formula & system & functional & remark & shortest Ru–Ru bond length [Å] & Ru-Ru bond length (max) [Å] & interatomic distance of the Ru-Cl bond (substrate to adsorbate) [Å] \\
\hline
bare Ru(0001) & surface Ru atom (bonded to 9 Ru, and to Cl of the adsorbate; level with the adsorbate-free surface's top heavy atom; one of 6 alike) beside reacted InCl3 (split into ClIn (on Ru) and 2 × Cl (on Ru)), coverage 0.99 per nm² & r2SCAN+rVV10 & other products may be lower & 2.58 & 2.73 & 2.46 \\